With r2SCAN, we obtain for Bi12NbO20 [I23] (at 300 K) a 50% quantile of the κL-weighted phonon frequency distribution for a 100 nm grain size of 28 cm^-1 and a 90% quantile of the κL-weighted phonon frequency distribution for a 100 nm grain size of 179 cm^-1. Calculations on CuIn4SnS8 [R3m] (at 300 K) with r2SCAN (remark: metallic, and in good metals electrons carry most of the heat; the lattice part leaves out scattering by electrons, so may be too high) yield a lattice thermal conductivity of 2.2 W/(m·K), an isotopically pure lattice thermal conductivity of 2.2 W/(m·K), a lattice thermal conductivity including grain-boundary scattering (100 nm grains) of 1.4 W/(m·K), a phonon thermal diffusivity of 1.3 mm²/s, a volumetric specific heat at constant volume of 1.72 MJ/(m³ K) and a heat-capacity-weighted relative anharmonic linewidth (% of phonon frequency) of 3.8. With r2SCAN, we obtain for AuCu3-type In3Sc [Pm-3m, no. 221] a vibrational free energy F_vib at T = 50 K of 20 meV per atom, a vibrational free energy F_vib at T = 100 K of 14 meV per atom, a vibrational free energy F_vib at T = 200 K of -13 meV per atom, a vibrational free energy F_vib at T = 298 K of -52 meV per atom, a vibrational free energy F_vib at T = 600 K of -215 meV per atom and a vibrational free energy F_vib at T = 1000 K of -491 meV per atom. Calculations on Mg3O7Sn2 [Cmc2_1, no. 36] with r2SCAN yield a heat of formation of -2.36 eV/atom.